[DFT (r2SCAN)] RbK5Te2F2 (I4/mmm, no. 139): harmonic average of the effective mass of holes over crystal directions = 0.737 m₀, highest Γ-point phonon frequency of the simulation cell = 235.8 cm^-1, formation energy referenced to the Pm-3m phases of Rb3TeF and K3TeF = 4.744 meV per atom
[TASK] Ga5P4Sb (I-4m2, no. 119): harmonic average of the effective mass of holes over crystal directions = 0.234 m₀
[DFT (LDA)] In2CaS4 (Cccm, no. 66): harmonic average of the effective mass of holes over crystal directions = 0.714 m₀
[DFT (r2SCAN)] Nb2TaN5 (Cmc21, no. 36): harmonic average of the effective mass of holes over crystal directions = 0.566 m₀, highest Γ-point phonon frequency of the simulation cell = 857.9 cm^-1, formation energy referenced to the Cmcm phases of Ta3N5 and Nb3N5 = 2.085 meV per atom
[mBJ] PbSrTeO6 (P312, no. 149) (remark: doubtful): harmonic average of the effective mass of holes over crystal directions = 7.112 m₀
[LDA+U] La2CCl2 (P-3m1, no. 164): harmonic average of the effective mass of holes over crystal directions = 1.988 m₀
[TM] K2PtTe2 (Cmc21) (remark: doubtful): harmonic average of the effective mass of holes over crystal directions = 1.640 m₀
[r2SCAN+D3(BJ)] HfSe2Br2 (P-1): harmonic average of the effective mass of holes over crystal directions = 1.575 m₀, highest Γ-point phonon frequency of the simulation cell = 319.6 cm^-1
[DFT (r2SCAN)] K3H3Br2ClI3 (P1, no. 1) (remark: doubtful): harmonic average of the effective mass of holes over crystal directions = 1.524 m₀
[SOGGA] SnCaN2 (I-42d, no. 122): harmonic average of the effective mass of holes over crystal directions = 0.593 m₀
[r2SCAN+D3(BJ)] CdCaRb2F6 (Fm-3m, no. 225): harmonic average of the effective mass of holes over crystal directions = 1.604 m₀
[DFT (r2SCAN)] TlLiGeF6 (P312, no. 149): harmonic average of the effective mass of holes over crystal directions = 1.285 m₀
[r2SCAN+rVV10] BiRuTa (F-43m, no. 216): harmonic average of the effective mass of holes over crystal directions = 0.633 m₀
[AK13] half-Heusler SnIrTa (remark: doubtful): harmonic average of the effective mass of holes over crystal directions = 0.737 m₀
[LDA+SOC] Fr2KYBr6 (Fm-3m): harmonic average of the effective mass of holes over crystal directions = 1.492 m₀, isotropic shear modulus μ (Hill approximation) = 7.51 GPa, Young's modulus E in the Hill approximation = 20.09 GPa, c11 = 49.79 GPa, c12 = 5.84 GPa
[HLE16] SnMg4GeO8 (F-43m, no. 216) (remark: doubtful): harmonic average of the effective mass of holes over crystal directions = 1.194 m₀
[r2SCAN+rVV10] Cd3As2O8 (P-1, no. 2): harmonic average of the effective mass of holes over crystal directions = 1.690 m₀
[SCAN] Al5AsSb4 (R3m, no. 160): harmonic average of the effective mass of holes over crystal directions = 0.205 m₀
[r2SCAN+D4] ZnPSeS2 (C2/m, no. 12): harmonic average of the effective mass of holes over crystal directions = 0.652 m₀
[DFT (LDA)] PtSr2TeO6 (C2/m, no. 12): harmonic average of the effective mass of holes over crystal directions = 2.941 m₀
[LMBJ] GaAuHf (F-43m, no. 216): harmonic average of the effective mass of holes over crystal directions = 0.733 m₀
[DFT (PBEsol)] Lu2Li2STe3 (C2, no. 5) (remark: doubtful): harmonic average of the effective mass of holes over crystal directions = 1.637 m₀
[mBJ] CaCsCO3F (P-6m2, no. 187) (remark: doubtful): harmonic average of the effective mass of holes over crystal directions = 2.232 m₀
[vdW-DF-C09] MgSc2HfO6 (R3) (remark: doubtful): harmonic average of the effective mass of holes over crystal directions = 2.628 m₀